Simulation summary

gaseous AlCl2(OSiMe3), name: dichloro(trimethylsiloxo)aluminium
functional: G0W0@ωB97X-D3(BJ)//ωB97X-D3(BJ)
remark: not checked against measurements
ionisation energy of occupied level 8, counted from the highest, degenerate levels grouped: 13.7 eV
ionisation energy of occupied level 9, counted from the highest, degenerate levels grouped: 13.7 eV
ionisation energy of occupied level 10, counted from the highest, degenerate levels grouped: 14.2 eV
ionisation energy of occupied level 11, counted from the highest, degenerate levels grouped: 14.7 eV
ionisation energy of occupied level 12, counted from the highest, degenerate levels grouped: 15.2 eV
ionisation energy of occupied level 13, counted from the highest, degenerate levels grouped: 17.4 eV